Computed values

compound  case  method  remark  result
β-Si3N4(0001) with 6.0 NH2 and 6.0 NH per nm²  band of the rock of NH2 bonded to Si (6 modes per cell) at the reacting site before the step N-H* + HfBr4 → N-HfBr3* + HBr, 1.5 nm² cell  rev-vdW-DF2  not checked against measurements  integrated IR absorption intensity per cell, polarised along the surface normal 11 km/mol
α-cristobalite SiO2(101) with 4.9 single silanols per nm²  band of the symmetric Si-C stretch of CH3 bonded to Si (mixed with the symmetric Si-O stretch of O bonded to two Si; motion of the slab's own bonds; one mode per cell) at the reacting site after the step O-H* + SiMe3(NC4H8) → O-SiMe2(NC4H8)* + CH4, 1.6 nm² cell  r2SCAN+rVV10  not checked against measurements; the product may have lower forms; less sure, as it couples to atoms that were held  integrated IR absorption intensity per cell, polarised along the surface normal 7.5 km/mol
OH-covered monoclinic HfO2(-111) (2.3 terminal OH nm⁻², 2.3 bridging OH nm⁻²)  band of the C-H stretch of CH3 bonded to C (the lower in wavenumber of 2 such; one mode per cell) at the reacting site after the step O-H* + AlEt3 → O-AlEt2* + C2H6, 1.3 nm² per periodic cell  DFT-PBEsol  not checked against measurements; the product may have lower forms; rough, from few k-points  IR intensity per cell summed over both in-plane directions 77 km/mol
amorphous InGaZnO4 surface carrying 6.9 × 10¹⁴ OH/cm²  band of the antisymmetric C-H stretch of CH2 bonded to C and N (2 modes per cell) at the reacting site before the step O-H* + O-SiH2(NEt2)* → (O)2SiH2* + HNEt2 (earlier: SiH2(NEt2)2 binds at O-H and loses NEt2 as HNEt2), 1.2 nm² per periodic cell  r2SCAN+rVV10  not checked against measurements; one small patch, and a learned potential made the glass  integrated IR absorption intensity per cell, polarised along the surface normal 1.7 km/mol
Si(001)-2×1 with all other surface sites capped by H  band of the rock of SiH3 bonded to Si (mixed with the motion of the slab's own bonds; Si-Cl stretch of Cl bonded to Si; 2 modes per cell) at the reacting site after the step SiH3Cl(g) → SiH3* + Cl* (at the two atoms of one dimer (bare Si and bare Si)), 2.4 nm² per periodic cell  rev-vdW-DF2  not checked against measurements; the product may have lower forms  integrated IR absorption intensity per cell, polarised along the surface normal 8.7 km/mol
clean Si0.5Ge0.5(001) with the 2×1 reconstruction  band of the scissor of SiH2 bonded to two Si (mixed with the antisymmetric deformation of SiH3 bonded to Si; one mode per cell) at the reacting site after the step Si2H6(g) → Si2H5* + H* (at the two atoms of one dimer (bare Si and bare Si)), 2.5 nm² per periodic cell  DFT-PBEsol  not checked against measurements; the product may have lower forms  integrated IR absorption intensity per cell, polarised along the surface normal 1.1 km/mol
adsorbate-free GaAs(110)  band of the antisymmetric deformation of CH3 bonded to Si (mixed with the antisymmetric deformation of CH3 bonded to N; umbrella of CH3 bonded to N; 7 modes per cell) at the reacting site after the step SiMe3(NMe2) → SiMe3* + NMe2*, 1.4 nm² per periodic cell  DFT-PBEsol  not checked against measurements; the product may have lower forms; rough, from few k-points  IR intensity per cell summed over both in-plane directions 120 km/mol
Ge(100)-(2×1) with 0.5 ML SH and 0.5 ML H (one of each on every dimer, SH all on one side of the row)  band of the bend of SH bonded to Ge (mixed with the rock of CH3 bonded to Si; one mode per cell) at the reacting site after the step S-H* + SiMe3(NMe2) → S-SiMe3* + HNMe2, 1.3 nm² per periodic cell  DFT-PBEsol  not checked against measurements; the product may have lower forms  integrated IR absorption intensity per cell, polarised along the surface normal 0.3 km/mol